DFT results

When TaGe in P63/mmc is calculated with GGA-PBE, the mass per unit volume is 9.471 g/cm3, the ⟨d_NN⟩ is 2.558 Å, the a-axis length is 4.480 Å, the lattice parameter c is 5.117 Å and the mean Ta-site bond distance (CN = 4) is 2.572 Å.
When Pd3Ag3Sn2 in Pmm2 ([010], [100] shear strain component = +6.75%) is calculated with PET-OMat-S (machine-learned potential), the ΔE vs. the undeformed cell is 6.078 meV/atom and the shear stress is 1.587 GPa.
We ran GGA-PBEsol on Ti2Sn in P63/mmc ((0001) plane strained biaxially by -0.5%) and found that its ΔE vs. the undeformed cell is 1.078 meV/atom and its average in-plane stress (tensile positive) is -1.645 GPa.
We ran r²SCAN+D3(BJ)-ATM on Ga2Al2PAs3 in P-4m2 (+1% biaxial strain in the (001) plane, other dimensions held) and found that its direction-averaged optical dielectric constant is 9.505 and its n_∞ (orientational average) is 3.083.
When MgZnSnO4 in Imma ((001) plane strained biaxially by +1%) is calculated with SevenNet-0 (machine-learned potential), the cell volume per atom is 12.3 Å³/atom.
We ran r²SCAN on a two-dimensional (2D) nanosheet of MoSeTe and found that its E_vac − E_CBM is 3.98 eV.
When orthorhombic perovskite barium titanate is calculated with RPBE, the hole effective mass m_h* harmonically averaged over directions is 1.481 m₀.
We ran revTPSS on magnesium germanium nitride (MgGeN2) in P21/c ((010) plane strained biaxially by +1%) and found that its ΔE vs. the undeformed cell is -0.175 meV/atom and its average in-plane stress (tensile positive) is 1.844 GPa.
We ran rev-vdW-DF2 on TaSiCSn in R3m and found that its cell volume per atom is 16.3 Å³/atom.
When InAl5P6 in P31m is calculated with r²SCAN, the calculated E_g^dir is 2.565 eV.
When Al3B3N5P in P3m1 (at 2 GPa) is calculated with PBE+D3(BJ), the mass per unit volume is 3.156 g/cm3, the ⟨d_NN⟩ is 1.698 Å, the shortest bond length from N to its first coordination sphere is 1.432 Å, the first-shell N bond distance (max.) is 1.883 Å and the volume strain ε_V is -20.83 %.
When In2AlP3 in P3m1 (-0.8% uniaxial strain along [0001]) is calculated with HSE, the calculated E_g^dir is 1.960 eV.